Simulation summary

Crystal & System & Method & Ge-O distance at the transition state (a bond that the reaction forms) [Å] & F-H distance at the transition state (a bond that the reaction forms) [Å] & O-H distance at the transition state (a bond that the reaction breaks) [Å] & Ge-F distance at the transition state (a bond that the reaction breaks) [Å] & Lower bound on the transition state's imaginary frequency [cm-1] \\
\hline
Ge(111) with a full layer of F, one on each top Ge atom & etch step (*Ge)3GeF + H2O(g) → (*Ge)3Ge(OH) + HF(g) (H2O replacing F), 1.25 nm² supercell & r2SCAN+rVV10 & 1.97 & 1.47 & 1.03 & 2.29 & 196 \\